1. gaseous C2F⁺, triplet, cation of: fluoroethynyl radical: ωB97M-V//ωB97X-D3(BJ) (remark: the singlet is spin-contaminated, so the true gap is probably about twice this) ΔE_elec(singlet − triplet) 0.47 eV
2. gaseous Ti(NMe2)⁺, triplet, cation of: (dimethylamido)titanium: B2GP-PLYP-D3(BJ)//ωB97X-D3(BJ) (remark: the singlet is spin-contaminated, so the true gap is probably about twice this; an electronic state is unsure) ΔE_elec(singlet − triplet) 0.39 eV
3. gaseous PbCl⁻, triplet, anion of: lead monochloride: r²SCAN-D4//ωB97X-D3(BJ) (remark: the singlet is spin-contaminated, so the true gap is probably about twice this) ΔE_elec(singlet − triplet) 0.22 eV
4. gaseous TiClBr2⁻, triplet, anion of: dibromochlorotitanium: B2GP-PLYP-D3(BJ)//ωB97X-D3(BJ) (remark: the singlet is spin-contaminated, so the true gap is probably about twice this) ΔE_elec(singlet − triplet) 0.34 eV
5. gaseous Ru(allyl)I, name: (allyl)iodoruthenium: r²SCAN-D4//ωB97X-D3(BJ) (remark: the singlet is spin-contaminated, so the true gap is probably about twice this) ΔE_elec(singlet − triplet) 0.36 eV
6. gaseous Rh(CO)⁺, triplet, cation of: carbonylrhodium: B2GP-PLYP-D3(BJ)//ωB97X-D3(BJ) (remark: the singlet is spin-contaminated, so the true gap is probably about twice this) ΔE_elec(singlet − triplet) 0.32 eV
7. gaseous V(NH2)3, name: triamidovanadium: PBE0-D3(BJ)//ωB97X-D3(BJ) (remark: the singlet is spin-contaminated, so the true gap is probably about twice this) ΔE_elec(singlet − triplet) 0.42 eV
8. gaseous OsBr3⁺, triplet, cation of: osmium tribromide: ωB97M-V//ωB97X-D3(BJ) (remark: the singlet is spin-contaminated, so the true gap is probably about twice this) ΔE_elec(singlet − triplet) 0.35 eV
9. gaseous RuF(CO)⁺, triplet, cation of: carbonylfluororuthenium: r²SCAN-D4//ωB97X-D3(BJ) (remark: the singlet is spin-contaminated, so the true gap is probably about twice this; a ground state's spin is unsure) ΔE_elec(singlet − triplet) 0.30 eV
10. gaseous OsH3⁻, triplet, anion of: osmium trihydride: ωB97M-V//ωB97X-D3(BJ) (remark: a ground state's spin is unsure) ΔE_elec(singlet − triplet) 0.11 eV, Eel(quintet) − Eel(triplet) 0.34 eV
11. gaseous Rh(O)H2⁺, triplet, rearranged, cation of: dihydridooxorhodium: B2GP-PLYP-D3(BJ)//ωB97X-D3(BJ) (remark: the singlet is spin-contaminated, so the true gap is probably about twice this) ΔE_elec(singlet − triplet) 0.11 eV
12. gaseous TiF⁺, triplet, cation of: titanium monofluoride: r²SCAN-D4//ωB97X-D3(BJ) (remark: the singlet is spin-contaminated, so the true gap is probably about twice this) ΔE_elec(singlet − triplet) 0.38 eV
13. gaseous MoF2(NH2)⁻, triplet, anion of: amidodifluoromolybdenum: r²SCAN-D4//ωB97X-D3(BJ) (remark: the singlet is spin-contaminated, so the true gap is probably about twice this; a ground state's spin is unsure) ΔE_elec(singlet − triplet) 0.30 eV
14. gaseous NiF⁺, triplet, cation of: nickel monofluoride: B2GP-PLYP-D3(BJ)//ωB97X-D3(BJ) (remark: the singlet is spin-contaminated, so the true gap is probably about twice this) ΔE_elec(singlet − triplet) 0.64 eV
15. gaseous V(O)Me2⁻, triplet, anion of: dimethyloxovanadium: r²SCAN-D4//ωB97X-D3(BJ) (remark: the singlet is spin-contaminated, so the true gap is probably about twice this) ΔE_elec(singlet − triplet) 0.21 eV
16. gaseous Ru(PMe3), name: (trimethylphosphine)ruthenium: B2GP-PLYP-D3(BJ)//ωB97X-D3(BJ) (remark: the singlet is spin-contaminated, so the true gap is probably about twice this; spin-contaminated) ΔE_elec(singlet − triplet) 0.15 eV
17. gaseous Te(OMe)⁺, triplet, cation of: methoxotellurium: ωB97M-V//ωB97X-D3(BJ) (remark: the singlet is spin-contaminated, so the true gap is probably about twice this) ΔE_elec(singlet − triplet) 0.25 eV
18. gaseous HfBr⁻, triplet, anion of: hafnium monobromide: r²SCAN-D4//ωB97X-D3(BJ) (remark: the singlet is spin-contaminated, so the true gap is probably about twice this) ΔE_elec(singlet − triplet) 0.28 eV
19. gaseous Ni(OMe)⁻, triplet, anion of: methoxonickel: r²SCAN-D4//ωB97X-D3(BJ) (remark: the singlet is spin-contaminated, so the true gap is probably about twice this; a ground state's spin is unsure) ΔE_elec(singlet − triplet) 0.26 eV
20. gaseous AgS⁺, triplet, cation of: silver monosulfide: B2GP-PLYP-D3(BJ)//ωB97X-D3(BJ) (remark: the singlet is spin-contaminated, so the true gap is probably about twice this) ΔE_elec(singlet − triplet) 0.46 eV
21. gaseous ZrCp(OH), name: (cyclopentadienyl)(hydroxo)zirconium: PBE0-D3(BJ)//ωB97X-D3(BJ) (remark: the singlet is spin-contaminated, so the true gap is probably about twice this) ΔE_elec(singlet − triplet) 0.15 eV
22. gaseous RuCl3⁺, triplet, cation of: ruthenium trichloride: ωB97M-V//ωB97X-D3(BJ) (remark: the singlet is spin-contaminated, so the true gap is probably about twice this) ΔE_elec(singlet − triplet) 0.35 eV
23. gaseous WCl4(NH2)⁻, triplet, anion of: amidotetrachlorotungsten: r²SCAN-D4//ωB97X-D3(BJ) (remark: the singlet is spin-contaminated, so the true gap is probably about twice this) ΔE_elec(singlet − triplet) 0.34 eV
24. gaseous GeMe⁻, triplet, anion of: methylgermanium: ωB97M-V//ωB97X-D3(BJ) (remark: the singlet is spin-contaminated, so the true gap is probably about twice this) ΔE_elec(singlet − triplet) 0.21 eV
25. gaseous CF2=CH⁺, triplet, cation of: 2,2-difluorovinyl radical: r²SCAN-D4//ωB97X-D3(BJ) (remark: a ground state's spin is unsure) ΔE_elec(singlet − triplet) 0.19 eV
26. gaseous WO(NMe2)⁻, triplet, anion of: (dimethylamido)oxotungsten: ωB97M-V//ωB97X-D3(BJ) (remark: the singlet is spin-contaminated, so the true gap is probably about twice this; a ground state's spin is unsure) ΔE_elec(singlet − triplet) 0.35 eV
27. gaseous Rh(OH), name: hydroxorhodium: ωB97M-V//ωB97X-D3(BJ) (remark: the singlet is spin-contaminated, so the true gap is probably about twice this) ΔE_elec(singlet − triplet) 0.25 eV
28. gaseous NbCl3, name: niobium trichloride: ωB97M-V//ωB97X-D3(BJ) (remark: the singlet is spin-contaminated, so the true gap may differ much) ΔE_elec(singlet − triplet) 0.17 eV
29. gaseous NiOI⁻, triplet, anion of: iodooxonickel: PBE0-D3(BJ)//ωB97X-D3(BJ) (remark: the singlet is spin-contaminated, so the true gap is probably about twice this) ΔE_elec(singlet − triplet) 0.48 eV
30. gaseous MoOBr⁺, triplet, cation of: bromooxomolybdenum: B2GP-PLYP-D3(BJ)//ωB97X-D3(BJ) (remark: the singlet is spin-contaminated, so the true gap is probably about twice this) ΔE_elec(singlet − triplet) 0.26 eV
31. gaseous MoO(NMe2)⁻, triplet, anion of: (dimethylamido)oxomolybdenum: ωB97M-V//ωB97X-D3(BJ) (remark: the singlet is spin-contaminated, so the true gap is probably about twice this) ΔE_elec(singlet − triplet) 0.36 eV
32. gaseous TeCl⁺, triplet, cation of: tellurium monochloride: B2GP-PLYP-D3(BJ)//ωB97X-D3(BJ) (remark: the singlet is spin-contaminated, so the true gap is probably about twice this) ΔE_elec(singlet − triplet) 0.33 eV